At the r²SCAN+U level, Sr3VO5 in Pcca, no. 54 shows a ρ of 5.13 g/cm3 and a decomposition energy (negative if stable) of 0 meV per atom.
At the DFT (r2SCAN) level, Zr3O in R-3m shows a formation energy from the elements of -1.47 eV per atom.
At the DFT (r2SCAN) level, RbIn2 in Pm-3m shows a net magnetic moment μ of 0.00 μ_B/atom.
According to DFT (r2SCAN), La2YRhO6 in P4/mcc, no. 124 has a theoretical E_gap of 0.53 eV.